Q: What does PBEsol give for CuAgInSn [No. 156] (+2% biaxial strain in the (10-10) plane)?
A: The density of states N(E) averaged over approximately EF ± 0.2 eV is 0.379 states/eV per atom, the Fermi-surface average of vF is 9.545 10⁵ m/s, the total energy per atom referenced to zero strain is 4.902 meV atom⁻¹ and the ⟨σ∥⟩ (tension positive) is 2.100 GPa.

Task: estimate the PBE result for SrCaMn2O5 [No. 47].
Answer: density of states N(E) averaged over approximately EF ± 0.2 eV 0.114 states/eV per atom, spin polarisation in the vicinity of the Fermi level 46.14 % and maximum local spin moment 3.287 μ_B

Task: estimate the r²SCAN result for TiOsP [No. 189] (remark: doubtful: the average over energy may be far from the value at the Fermi level itself, and can even change the other way).
Answer: density of states N(E) averaged over approximately EF ± 0.2 eV 0.660 states/eV per atom

Q: What does PBEsol give for D022 VNi3 [No. 139] (at 8 GPa)?
A: The density of states N(E) averaged over approximately EF ± 0.2 eV is 0.660 states/eV per atom and the Fermi-surface average of vF is 2.729 10⁵ m/s.